When a surface Ga atom (bonded to 4 O, and to S of the adsorbate; 1.7 Å below the adsorbate-free surface's top heavy atom) beside intact adsorbed H2S on bare amorphous InGaZnO4 (coverage 0.86 per nm²) is calculated with PBEsol ΔSCF on r2SCAN+rVV10 geometries (remark: its lab check passed, but had no case like this; one small patch, and a learned potential made the glass; its calibration, in a metal, may not carry over; at best metastable, as a reacted form is lower), the gallium 2p3/2 ionisation energy referred to the adsorbate-free surface's vacuum level after calibration against a single measured line is 1122.64 eV.